Computed values

HSE06 hybrid DFT run on GaP, H_i–V_Ga, charge 0, spin 1, about C3v symmetry, nucleus: P with 4 Ga at 2.36 to 2.38 Å, 3.91 Å from the atom with the most spin, mean of 6 alike finished: site spin magnetisation (Voronoi-cell integration) = 0.041 electrons, s contribution to the site's PAW-sphere spin magnetisation = 0.002 electrons, site-projected net spin of p character (PAW sphere) = 0.026 electrons
r²SCAN on HSE06 geometries run on zircon-type HfSiO4, Sc_Hf, charge 0, spin 1/2, about C1 symmetry, nucleus: Sc with 8 O at 2.08 to 2.71 Å, part of the defect, 2.71 Å from the atom with the most spin (remark: a lower, rearranged state exists) finished: site spin magnetisation (Voronoi-cell integration) = -0.002 electrons
DD-PBE0 on HSE06 geometries run on 4H-SiC (space group P63mc), vanadium-for-silicon substitution paired with a chlorine-for-carbon substitution, 4H polytype, charge -1, spin 3/2, on the hexagonal site of C and the hexagonal site of Si, about Cs symmetry, nucleus: V with 3 C at 1.99 to 2.00 Å and 1 Cl at 2.34 Å, part of the defect and with the most spin finished: site spin magnetisation (Voronoi-cell integration) = 2.285 electrons
PBEsol on HSE06 geometries run on HfO2 (space group Pca21), F on O's site next to a vacancy of O, charge 0, spin 1/2, on the O site with 3 Hf at a mean 2.10 Å and the O site with 4 Hf at a mean 2.18 Å, about C1 symmetry, nucleus: Hf with 7 O at 2.03 to 2.26 Å, 5.9 Å from the atom with the most spin (remark: the electron may be partly the host's own) finished: site spin magnetisation (Voronoi-cell integration) = 0.004 electrons
r²SCAN on HSE06 geometries run on monoclinic ZrO2 (space group P21/c), Ti_Zr–N_O, charge +2, spin 1/2, on the O site with 3 Zr at a mean 2.09 Å, about C1 symmetry, nucleus: Ti with 6 O at 1.92 to 2.28 Å and 1 N at 2.02 Å, part of the defect, 2.02 Å from the atom with the most spin finished: site spin magnetisation (Voronoi-cell integration) = -0.036 electrons
DD-PBE0 on HSE06 geometries run on diamond cubic Si (space group Fd-3m), Sn on Si's site next to interstitial Co, charge +1, spin 1, about C2v symmetry, nucleus: Co with 9 Si at 2.40 to 2.77 Å and 1 Sn at 2.85 Å, part of the defect and with the most spin finished: site spin magnetisation (Voronoi-cell integration) = 1.601 electrons
DD-PBE0 on HSE06 geometries run on wurtzite GaN (space group P63mc), Mg on Ga's site next to Mn on Ga's site, charge +1, spin 1, about Cs symmetry, nucleus: Mn with 4 N at 1.76 to 1.82 Å, part of the defect and with the most spin finished: site spin magnetisation (Voronoi-cell integration) = 2.062 electrons
r²SCAN on HSE06 geometries run on GaAs, V_As–Si_As, charge -1, spin 1/2, about C1 symmetry, nucleus: Ga with 3 As at 2.50 to 2.62 Å and 1 Ga at 2.90 Å, 3.58 Å from the atom with the most spin (remark: this charge is never the stable one) finished: site spin magnetisation (Voronoi-cell integration) = 0.040 electrons